Calculated properties

BiLa₆P₂Te₃ [C2/m, #12] was studied in r2SCAN+rVV10, where its calculated fundamental gap including spin–orbit effects equals 0.00 eV.
Sr₂SbO₂Se₂ [C2/m, #12] was studied in r2SCAN, where its calculated fundamental gap including spin–orbit effects equals 0.00 eV.
Sn₅Sr₄Ge₂ [P2/m, #10] was studied in r2SCAN, where its calculated fundamental gap including spin–orbit effects equals 0.00 eV.
Within r2SCAN, Sn₆Au₂Pt [P3̄1m, #162] is found to have a calculated fundamental gap including spin–orbit effects of 0.00 eV.
Sn₃Te [P4/mmm, #123] was studied in r2SCAN+rVV10, where its calculated fundamental gap including spin–orbit effects equals 0.00 eV.
Within HSE06, Zn₄Ir₄Ba₃ [I4̄3m, #217] is found to have a calculated fundamental gap including spin–orbit effects of 0.00 eV.
AcScAu2Ge2 [P-3m1] was studied in r2SCAN, where its calculated fundamental gap including spin–orbit effects equals 0.00 eV.
Within r2SCAN, IrYbSb [Pnma, #62] is found to have a calculated fundamental gap including spin–orbit effects of 0.00 eV.
Sb₁₆Se₃ [R3̄m, #166] was studied in HSE06, where its calculated fundamental gap including spin–orbit effects equals 0.00 eV.
Within r2SCAN, Pt₃Ni [P4/mmm, #123] is found to have a calculated fundamental gap including spin–orbit effects of 0.00 eV.
Sn₃InAg₄La₂ [P4̄m2, #115] was studied in r2SCAN, where its calculated fundamental gap including spin–orbit effects equals 0.00 eV.
SnPtBa₂ [P2₁/m, #11] was studied in HSE06, where its calculated fundamental gap including spin–orbit effects equals 0.00 eV.
Sc2IrPdGa4 [Amm2] was studied in r2SCAN, where its calculated fundamental gap including spin–orbit effects equals 0.00 eV.
Within r2SCAN+rVV10, AuSb3 [Cmmm] is found to have a calculated fundamental gap including spin–orbit effects of 0.00 eV.
Ni₄Zr₂HfP₄ [Pm, #6] was studied in r2SCAN, where its calculated fundamental gap including spin–orbit effects equals 0.00 eV.
Within HSE06, SnPd₄BaAs₂ [P4/mmm, #123] is found to have a calculated fundamental gap including spin–orbit effects of 0.00 eV.
Within r2SCAN, AcPdGa [P-6m2] is found to have a calculated fundamental gap including spin–orbit effects of 0.00 eV.
Within HSE06, SnPbSr₂Li₄ [Pmm2, #25] is found to have a calculated fundamental gap including spin–orbit effects of 0.00 eV.
Within r2SCAN, Al₃AuSr₃Si₂ [P6̄2m, #189] is found to have a calculated fundamental gap including spin–orbit effects of 0.00 eV.
Within r2SCAN, AlIr₂Mg [P4/mmm, #123] is found to have a calculated fundamental gap including spin–orbit effects of 0.00 eV.
Mg₂Sn (magnesium stannide) [Pnma, #62] was studied in r2SCAN, where its calculated fundamental gap including spin–orbit effects equals 0.00 eV. Experiment gives Mg2Sn (antifluorite, Fm-3m) a band gap of 0.35 eV.
Within r2SCAN, Bi₂Au₃Pd₂ [P1̄, #2] is found to have a calculated fundamental gap including spin–orbit effects of 0.00 eV.
Within r2SCAN, GaTa₄SiC₂ [P6̄m2, #187] is found to have a calculated fundamental gap including spin–orbit effects of 0.00 eV.
PdIr₂Y₃ [P4/mmm, #123] was studied in r2SCAN, where its calculated fundamental gap including spin–orbit effects equals 0.00 eV.